| formula | symmetry | method | D(E) averaged from about 0.2 eV below to about 0.2 eV above EF [states/eV per atom] |
|---|---|---|---|
| rhombohedral CSi8Sn | R3m, #160 | optB86b-vdW | 0.112 |